Calculated properties

| compound | case | functional | remark | result |
|---|---|---|---|---|
| an O vacancy with added 2 H near the interface of amorphous SiO2 on amorphous InGaZnO4 (model 2) | 1.3 Å into the amorphous InGaZnO4 from interface 2 | TASK | one site in one model; the glass itself may hold the carrier; the same calculation in HSE06 missed its lab check | (+2/0) charge transition level above the VBM of amorphous InGaZnO$_{4}$ 2.43 eV |
| O vacancy near the amorphous Al$_{2}$O$_{3}$/amorphous InGaZnO$_{4}$ interface | 6.6 Å into the amorphous InGaZnO4 from interface 2, at a site bonded to 2 Ga + 1 In + 1 Zn | HSE06 | one site in one model; one charge is only metastable; the glass itself may hold the carrier; includes a wider rearrangement of the stack; not converged with the cell's size; a lower structure may be missing; this method missed its lab check | (+2/+1) charge transition level above the VBM of amorphous InGaZnO$_{4}$ 2.76 eV; (+2/+1) charge transition level below the CBM of amorphous InGaZnO$_{4}$ -0.13 eV; (+2/+1) charge transition level above the VBM of amorphous Al$_{2}$O$_{3}$ 2.69 eV; (+2/+1) charge transition level below the CBM of amorphous Al$_{2}$O$_{3}$ 2.74 eV |